Compound	Symmetry	Case	Theory	Remark	Result
intact Si-O bond near the interface of m-HfO2(001) on amorphous SiO2	-	0.6 Å into the amorphous SiO2 from interface 1, total charge 0, reaction: Si-O + HF → Si-F + H-O	RPBE	one path at one site in one model; the bonds that change differ from those named; an end point may not be fully relaxed; the path dips below its end; not checked against measurements	final-state energy relative to the isolated neutral site and gas-phase HF 0.66 eV
indium gallium oxide (amorphous, 1 In per 2 Ga)	-	O atom (bonded to 1 In and 2 Ga at 1.83 to 2.23 Å), quenched, defect-free, sample ID 8	r2SCAN with semicore states	such values missed their lab check; a learned potential made the glass	oxygen-17 quadrupolar coupling C_Q -3.65 MHz
indium zinc oxide (amorphous, 5 In per 1 Zn)	-	In atom (neighbours O at 2.13, 2.15, 2.15 and 2.19 Å; H at 2.01 Å; nearest metal Zn at 3.01 Å; 1.67 Å from the defect) at an O vacancy holding one H (charge -1; as H on metal; the missing O was bonded to 3 In; nearest metals In at 1.7 Å, In at 2.0 Å, In at 2.3 Å, In at 2.9 Å and Zn at 3.4 Å)	r²SCAN	not checked against measurements; a learned potential made the glass; the structure isn't a minimum in HSE06; it may ionize in a larger cell; metals trap two of the electrons, and in HSE06 such forms are almost never as stable as charge +1; without the cell's charged background, about 0.2 eV higher per unit of positive charge; with the core hole its sign may differ	initial-state In 1s core-level binding energy shift relative to the In average in the defect-free film 0.69 eV; ΔEB(In 1s, initial state) with respect to the same site in the defect-free cell 0.40 eV
otherwise hydrogen-saturated 2×1 silicon (001) surface	-	band of the Si-O stretch of OH bonded to Si (mixed with the bend of OH bonded to Si; motion of the slab's own bonds; the higher in wavenumber of 2 such; one mode per cell) at the reacting site after the step H2O(g) → OH* + H* (at the two atoms of one dimer (bare Si and bare Ge)), supercell cross-section 2.4 nm²	r2SCAN+rVV10	the product may have lower forms	mean internuclear distance r of the bonds taking part in the stretch 1.659 Å; Cartesian IFC between the bonded atoms in the bond direction 24.4 eV/Å²; relative contribution of the named vibration to the band 53 %
Q³ α-cristobalite SiO2(101) surface (4.9 SiOH nm⁻²)	-	band of the rock of CH3 bonded to N (mixed with the rock of CH3 bonded to C; the lower in wavenumber of 2 such; 2 modes per cell) at the reacting site before the step O-Hf(NEtMe)(OH)2* + H2O → O-Hf(OH)3* + HNEtMe (earlier: Hf(NEtMe)4 binds at O-H and loses NEtMe as HNEtMe, then H2O replaces the grafted group's NEtMe with OH, releasing HNEtMe (twice)), supercell cross-section 1.6 nm²	r2SCAN+rVV10	such values missed their lab check in r2SCAN+rVV10	ν̃_harm of the band's lowest-wavenumber component 1100 cm⁻¹; highest harmonic normal-mode frequency within the band 1120 cm⁻¹
gallium dangling bond back-bonded to three N atoms with an F atom added, near the interface of SiO2 on GaN(1-100)	-	distance from interface 1 into the GaN: 0.6 Å	HISS	one site in one model; shallow levels aren't counted; a lower structure may be missing	equilibrium defect charge state across the full band gap of GaN 0.00 e
Ge	Fd-3m	periodically ordered alloy containing 1 Ga_Ge per 16 Ge lattice sites, Ge15Ga (F-43m), uncharged cell, pure shear stress on (111) along [11-2], other stresses zero	GGA-PBEsol	not checked against measurements; earlier instabilities weren't tested	theoretical shear strength at the first true-stress peak 4.74 GPa; critical engineering shear strain at the stress peak 24.5 %; Δτ_ideal/τ_ideal(pure host) 0.2 %
ZnF2(101)	-	reaction Zn(acac)* + F* → Zn vacancy + ZnF(acac)(g) at a top Zn atom (originally bonded to 5 F), 1.32 nm² cell	rev-vdW-DF2//r2SCAN+rVV10	not checked against measurements	etch product desorption energy 2.99 eV
gaseous Co(CF3)(CO)3	-	name: tricarbonyl(trifluoromethyl)cobalt	B2GP-PLYP-D3(BJ)//ωB97X-D3(BJ)	not checked against measurements; the double hybrid and the other functionals disagree; a ground state's spin is unsure; spin-contaminated	electron affinity (adiabatic) 1.42 eV
Re at the Σ3 (111)[1-10] symmetric tilt grain boundary in bcc W	-	substituting for W 2.9 Å from the boundary plane, one solute atom per 0.70 nm²	r²SCAN	this method missed its lab check	E_seg vs. substitutional solute in bulk W (E_seg < 0: segregation favored) -0.16 eV
a-In2O3	-	In atom (bonded to 6 O; 3.49 Å from the defect) at interstitial H (charge -1; as a hydroxyl; nearest metals In at 2.6 Å, In at 2.7 Å, In at 2.9 Å, In at 3.2 Å and In at 3.2 Å)	HSE06 on r2SCAN geometries	such values missed their lab check, which had only other elements; a learned potential made the glass; metals trap two of the electrons, and in HSE06 such forms are almost never as stable as charge +1; includes a lasting rearrangement of the glass	¹¹⁵In nuclear quadrupole coupling constant (C_Q) 258 MHz
RuTi	Pm-3m	Hf diffusion by exchange with a vacancy, on the Ti sublattice, in a pair with one Ti vacancy	optB86b-vdW on r2SCAN geometries	not checked against measurements; activation energies built on it missed their lab check	migration energy for three-dimensional diffusion 2.70 eV; highest saddle-point energy for solute jumps, relative to the most stable solute–vacancy pair 2.70 eV
titanium at the symmetric [-111] tilt boundary Σ7 (321) of fcc iridium	-	sitting substitutionally on Ir positions, solute excess counted as 1.21 solute atoms per nm²	PBEsol + spin-orbit coupling + Landauer transport	the same calculation in r2SCAN missed its lab check on pure metals' clean boundaries; the solute hardly binds there; the solute's site lies off the boundary plane; may not be converged	additional specific resistance due to the solute 0.043 fΩ m²; RA 0.786 fΩ m²; average electron reflection coefficient 60.1 %; Landauer conductance per unit cross-sectional area 0.7641 ×10¹⁵ S/m²
a single Pd adatom on monolayer WSe2	-	-	r2SCAN+rVV10	this method missed its lab check on metal adatoms	E_ads (vs. isolated atom, negative = bound) -2.251 eV
amorphous InGaZnO_x (In/Ga/Zn molar ratio 3/2/1)	-	In atom (bonded to 6 O; 3.13 Å from the defect) at an O vacancy holding two H (charge 0; as two H on metals; the missing O was bonded to 1 In and 2 Ga; nearest metals Ga at 2.1 Å, In at 2.1 Å, Ga at 2.4 Å, Ga at 3.2 Å and In at 3.7 Å)	LAK on r2SCAN geometries	such values missed their lab check, which had only other elements; a learned potential made the glass; the sign means little, as η is near 1	¹¹⁵In nuclear quadrupole coupling constant (C_Q) 178 MHz
4H-CSi	-	complex formed by vanadium replacing Si and a C vacancy, C on h and Si on k, m = 0 μB at charge -1, m = 1 μB at charge -2, q = -1 in a metastable configuration	HSE	may be a broken-symmetry spin state; a lower electronic state was found; such values missed their lab check	structural relaxation energy of the q = -1 state from the atomic positions of the q = -2 state 0.42 eV; electron–phonon coupling strength (Huang–Rhys factor) in charge state -1, from the geometry of charge state -2 8.1; effective phonon energy ħΩ in charge state -1, along the -1/-2 configuration coordinate 44 meV; structural relaxation energy of the q = -2 state from the atomic positions of the q = -1 state 0.43 eV; electron–phonon coupling strength (Huang–Rhys factor) in charge state -2, from the geometry of charge state -1 7.9; effective phonon energy ħΩ in charge state -2, along the -1/-2 configuration coordinate 47 meV
B out-diffusion at the Si-terminated tetragonal WSi2(112) surface	-	1.2 B atoms/nm², from the lowest-energy site at a depth of 2.15–4.3 Å to the lowest-energy site within 2.15 Å below the surface	BEEF-vdW + harmonic transition-state theory on rescaled rev-vdW-DF2 geometries and vibrations	not checked against measurements; a lower route may have been missed; the saddle leads to a state with a displaced host atom	log10 k (k in s⁻¹) at 200 °C 3.0; log10 k (k in s⁻¹) at 300 °C 4.7; log10 k (k in s⁻¹) at 400 °C 6.0
wet-etch step in which H3PO4 in water breaks the Si-O bond of the SiO2 cluster model Si(OSiH3)F2-OSiH3	-	3 additional explicit H₂O, etchant at 1 mol L⁻¹, associative reaction path	ωB97M-V/SMD//B3LYP-D4	this method missed its lab check	electronic energy ΔE of the first intermediate (an adduct) with the separated reactants as zero -45.1 kJ/mol; electronic energy of the second transition state (hydrogen transfer) with respect to the isolated reactants -23.5 kJ/mol; electronic energy of the adduct intermediate IM2 with respect to the separated reactants -28.8 kJ/mol; relative electronic energy of intermediate 3 (adduct, separated reactants as zero) -22.0 kJ/mol
C on O's site with added H near the interface of amorphous Al2O3 on amorphous InGaZnO4	-	3.5 Å into the amorphous InGaZnO4 from interface 2	r²SCAN	one site in one model; shallow levels aren't counted; the passivant doesn't stay bonded at the defect; includes a wider rearrangement of the stack	preferred charge state for a Fermi level at the valence band top of amorphous InGaZnO4 7 e; stable defect charge for the Fermi level at the bottom of the conduction band of amorphous InGaZnO4 5 e
hydroxylated bixbyite Y2O3(111) substrate with 3.1 × 10¹⁴ bridging OH groups/cm²	-	In atom (in C2H6In; bonded to 2 C, and to 2 O of the surface) of the adsorbed product of the step O-H* + InMe3 → O-InMe2* + CH4, coverage = 0.52/nm2	r2SCAN on r2SCAN+rVV10 geometries	the product may have lower forms	In Bader charge (ground state) 1.39 e; final-state Bader charge of In, including the core-hole charge 1.76 e; Bader electrons gained by the adsorbate upon core-hole creation (overestimates the charge transfer) 0.29
rearranged form of fluorinated wurtzite ZnO(10-10), with F	-	recoil ejection of F from the surface, θ = 25° from the outward normal, φ random over open azimuths, highest atom F with 2 F-Zn surface bonds, ER = 6.659 eV, 1.34 nm² cell, T = 0 K, one trajectory	r2SCAN molecular dynamics	-	outward normal displacement of F at t = 7.88 fs 0.57 Å; outward normal displacement of F at t = 15.56 fs 1.03 Å; outward normal displacement of F at t = 26.23 fs 1.56 Å; outward normal displacement of F at t = 39.03 fs 2.05 Å; outward normal displacement of F at t = 53.66 fs 2.52 Å; outward normal displacement of F at t = 71.94 fs 3.03 Å
amorphous InGaZnO_x (In/Ga/Zn molar ratio 5/1/6)	-	O atom (bonded to 3 In and 1 Zn at 1.90 to 2.40 Å), quenched, defect-free, sample ID 7	LAK on r2SCAN geometries	such values missed their lab check; a learned potential made the glass	oxygen-17 quadrupolar coupling C_Q 2.79 MHz
transition state of the gas-phase protolysis Ru(acac)3 + HI → Ru(acac)2I + Hacac	-	doublet path; Hacac: acetylacetone (enol), acac: acetylacetonate	ωB97X-D3(BJ)	-	length of the Ru-O bond being cleaved 2.10 Å; Mayer bond order (MBO) of the Ru–O bond being broken 0.55; length of the H-I bond being cleaved 2.24 Å; Mayer bond order (MBO) of the H–I bond being broken 0.24; Ru-I distance (forming bond) 3.33 Å; Mayer bond order between the bond-forming Ru and I atoms 0.36
aqueous-phase process [Fe(H2O)6]²⁺ + C10H12N2O8⁴⁻ → [Fe(C10H12N2O8)]²⁻ + 6 H2O	-	ligand, in any protonation state: ethylenediaminetetraacetate	LC-ωPBE-D3(BJ)/SMD//B3LYP-D4 with no outer waters	the same calculation in ωB97M-V/SMD missed its lab check; the method's mean absolute error on like measurements is 10.4 log units	log10 of the stability constant at 25 °C 48.0